{"formula": "(0001) surface of α-quartz (SiO₂) with 9.7 geminal silanol groups per nm²", "case": "surface O atom (bonded to Si, and to Si of the adsorbate; accepting an H bond from O; 0.1 Å above the adsorbate-free surface's top heavy atom) beside the adsorbed product of the step O-H* + SiMe3(NMe2) → O-SiMe3* + HNMe2, coverage 0.70 per nm²", "xc": "r2SCAN ΔSCF on r2SCAN+rVV10 geometries", "remark": "its lab check passed, but had no case like this; the product may have lower forms", "oxygen 1s ionisation energy referred to the adsorbate-free surface's vacuum level after calibration against a single measured line [eV]": 537.67, "O 1s binding energy shift relative to the substrate peak [eV]": -0.34, "O 1s initial-state shift vs. the substrate line [eV]": -0.22, "relaxation contribution to the O 1s chemical shift with respect to the substrate peak [eV]": -0.12}